crystal & symmetry & functional & result \\
\hline
L12 LaTl$_3$ & - & PBE & density of electronic states g(E) within roughly 0.2 eV on either side of the Fermi level 0.579 states/eV per atom \\
TaIrNiAl & #99 & PBE & density of electronic states g(E) within roughly 0.2 eV on either side of the Fermi level 0.548 states/eV per atom; Fermi velocity averaged over the Fermi surface 4.917 10⁵ m/s \\